Calculated properties

According to HSE, the MgCd2Se3(100) surface (C2/m) (11.8 Å thick layer) has a surface energy of 0.5 J/m².

At the PET-OMAD-S (machine-learned potential) level, B5N4P (I-4) shows an elastic constant C44 of 333.8 GPa, a Poisson's ratio (Hill average) of 0.136, a Vickers hardness (empirical estimate) of 42.28 GPa, a longitudinal speed of sound in a polycrystal of 14.04 km/s, a transverse speed of sound in a polycrystal of 9.118 km/s and an elastic Debye temperature of 1560 K.

At the HSE level, Sr4Cd2BiSb3 (Cm) shows an energy of mixing from Sr2CdSb2 and Sr2CdBi2 in the Cmc21 structure of 1.268 meV/atom.

According to r2SCAN+rVV10, the (110) surface of MgSc3Ni2 (P4/mmm) (8.9 Å film) has a density of states within about 0.2 eV of the Fermi level of 0.708 states/eV per atom.